Q: What does MACE-MPA-0 (machine-learned potential) give for Al8MnLa2 (P4/mmm)?
A: The lowest optical phonon frequency at Γ (imaginary shown as negative) is 91.33 cm^-1.

Q: What does r2SCAN+D3(BJ)-ATM give for beta-InSe (-4.5% biaxial strain in the (0001) plane, other dimensions held)?
A: The lowest optical phonon frequency at Γ (imaginary shown as negative) is 19.66 cm^-1.

Q: What does DFT (r2SCAN) give for Al5GaN3P3 (P3m1)?
A: The lowest optical phonon frequency at Γ (imaginary shown as negative) is 66.42 cm^-1.

Task: estimate the PET-OMat-S+D3(BJ) (machine-learned potential) result for CuK2Cl4 (P4/mmm) (remark: not the ground state).
Answer: lowest optical phonon frequency at Γ (imaginary shown as negative) 67.11 cm^-1

Task: estimate the PET-OMAD-S (machine-learned potential) result for Ga2In2P3Sb (Amm2).
Answer: lowest optical phonon frequency at Γ (imaginary shown as negative) 40.28 cm^-1

Task: estimate the SevenNet-l3i5 (machine-learned potential) result for ZrSc2PbO6 (I-42m).
Answer: lowest optical phonon frequency at Γ (imaginary shown as negative) -247.2 cm^-1

Task: estimate the MACE-MPA-0+D3(BJ) (machine-learned potential) result for Ga3As2Sb (Imm2) (-3% biaxial strain in the (100) plane, other dimensions held).
Answer: lowest optical phonon frequency at Γ (imaginary shown as negative) 60.51 cm^-1

Q: What does DFT (LDA) give for an atomically thin sheet of SnSSe?
A: The lowest optical phonon frequency at Γ (imaginary shown as negative) is 139.0 cm^-1.

Task: estimate the DFT (PBE) result for cubic WO3 (+0.75% biaxial strain in the (001) plane).
Answer: lowest optical phonon frequency at Γ (imaginary shown as negative) -336.7 cm^-1

Q: What does DFT (LDA) give for wurtzite GaAs (P63mc) (on the lattice of AlAs)?
A: The lowest optical phonon frequency at Γ (imaginary shown as negative) is 54.09 cm^-1.

Q: What does DFT (PBEsol) give for an atomically thin sheet of P?
A: The lowest optical phonon frequency at Γ (imaginary shown as negative) is 112.1 cm^-1.

Task: estimate the MACE-MPA-0 (machine-learned potential) result for Mg3SbBi (P3m1) (+1.6% biaxial strain in the (0001) plane).
Answer: lowest optical phonon frequency at Γ (imaginary shown as negative) 53.96 cm^-1